First-principles data

CaScCu2Pb2 (space group P-3m1) / r2SCAN+SOC / electronic density of states near the Fermi level (within about 0.2 eV) 0.398 states/eV per atom
CuPdSc2 (space group P4/mmm) / PBEsol+SOC / electronic density of states near the Fermi level (within about 0.2 eV) 0.719 states/eV per atom
AlAsB3P3 (space group Amm2), under 1.5 GPa / OFR2 / electronic density of states near the Fermi level (within about 0.2 eV) 0.022 states/eV per atom
ordered TaVW0.5Mo0.5 (space group P4mm) / LDA / electronic density of states near the Fermi level (within about 0.2 eV) 1.010 states/eV per atom
Ga2LaSc2 (space group I4/mmm) / AM05 / electronic density of states near the Fermi level (within about 0.2 eV) 0.834 states/eV per atom
BiMnRu2 (space group Fm-3m), constrained to the MnRu2Sb lattice / optB86b-vdW+SOC / electronic density of states near the Fermi level (within about 0.2 eV) 0.709 states/eV per atom / max. atomic spin moment ms 3.416 μB / highest atom-resolved orbital moment mL in absolute value 0.045 μB
ZrZnGa2 (space group P4/mmm), at 1.5 GPa / GGA-PBEsol / electronic density of states near the Fermi level (within about 0.2 eV) 0.235 states/eV per atom / mean Fermi speed 9.272 10⁵ m/s
ZrRuS (space group F-43m) / GGA-PBEsol / electronic density of states near the Fermi level (within about 0.2 eV) 0.100 states/eV per atom / isotropic shear modulus μ (Hill approximation) 48.62 GPa / Hill Young's modulus EH 133.0 GPa / elastic modulus C11 222.7 GPa / elastic modulus C12 139.5 GPa / elastic modulus C44 53.97 GPa
HfNbPtS6 (space group P3m1), constrained to the HfTiPtS6 lattice / BEEF-vdW / electronic density of states near the Fermi level (within about 0.2 eV) 0.284 states/eV per atom
ordered In0.8Ga0.2As0.2Sb0.8 (space group R3m) / rMS-RPBEl / electronic density of states near the Fermi level (within about 0.2 eV) 0.049 states/eV per atom
GaRh3 (space group Pm-3m) / vdW-DF2 / electronic density of states near the Fermi level (within about 0.2 eV) 1.341 states/eV per atom / mean Fermi speed 2.472 10⁵ m/s
AgPdSc (space group Cmcm) / r2SCAN+SOC / electronic density of states near the Fermi level (within about 0.2 eV) 0.463 states/eV per atom
Pt6CdAg3 (space group Pm), +2.25% biaxial strain in the (010) plane / HSE / electronic density of states near the Fermi level (within about 0.2 eV) 0.424 states/eV per atom / mean biaxial stress (tension positive) 6.912 GPa
CaGe2MgPt (space group I-4m2) / r²SCAN / electronic density of states near the Fermi level (within about 0.2 eV) 0.278 states/eV per atom / isotropically averaged Drude plasma energy 4.412 eV / free-carrier plasma energy in the ab plane 4.601 eV / Drude ħω_p (c-axis component) 4.005 eV / direction-averaged ρλ 19.43 10⁻¹⁶ Ω m² / basal-plane ρλ 18.16 10⁻¹⁶ Ω m²
Pd2Ta (space group Cmcm), +1.6% biaxial strain parallel to (001) / r2SCAN-L / electronic density of states near the Fermi level (within about 0.2 eV) 0.590 states/eV per atom
CoPt8 (space group I4/mmm), -0.75% biaxial strain in the (001) plane / GGA-PBEsol / electronic density of states near the Fermi level (within about 0.2 eV) 1.367 states/eV per atom / spin polarization ratio near the Fermi energy -33.43 % / max. atomic spin moment ms 2.106 μB / energy difference ΔE with respect to the unstrained lattice 1.491 meV per atom / mean biaxial stress (tension positive) -2.362 GPa